Calculated properties

Within MACE-MPA-0 (machine-learned potential), WSiGe (space group P3212) (-0.75% uniaxial strain along [0001]) is found to have an energy difference ΔE with respect to the unstrained lattice of 0.721 meV per atom and an axial stress under uniaxial loading (tensile positive) of -2.172 GPa.